{"formula": "(0001)-oriented β-Si₃N₄ with 6.0 NH₂ and 6.0 NH surface species per nm²", "case": "gain peak (mostly the bend of NH bonded to Hf and Si) in the infrared difference spectrum (after less before, reacting groups only, field normal to the surface, 20 cm-1 line width) of the step N-H* + HfCp(NMe2)3 → N-Hf(C5H5)(NMe2)2* + HNMe2, 1.5 nm² cell", "xc": "r2SCAN+rVV10", "remark": "not checked against measurements; the product may have lower forms", "ΔI_IR gained per cell (equal-height single line) [km/mol]": 72}
{"formula": "SiO₂(101) (α-cristobalite, 4.9 single silanols/nm²)", "case": "gain peak (mostly the rock of CH3 bonded to C) in the infrared difference spectrum (after less before, reacting groups only, field normal to the surface, 20 cm-1 line width) of the step O-H* + Hf(NEtMe)4 → O-Hf(NEtMe)3* + HNEtMe, 1.6 nm² cell", "xc": "r2SCAN+rVV10", "remark": "not checked against measurements; the product may have lower forms", "ΔI_IR gained per cell (equal-height single line) [km/mol]": 220}
{"formula": "clean (2 × 1) Si(001) surface", "case": "gain peak (mostly the Si-H stretch of SiH bonded to three Si) in the infrared difference spectrum (after less before, reacting groups only, field normal to the surface, 20 cm-1 line width) of the step AsH3(g) → AsH2* + H* (at the two atoms of one dimer (bare Si and bare Si)), 2.4 nm² cell", "xc": "r2SCAN+rVV10", "remark": "not checked against measurements; this method's intensities are noisy on Si and Ge, and weak ones by twofold or more; the product may have lower forms", "ΔI_IR gained per cell (equal-height single line) [km/mol]": 12}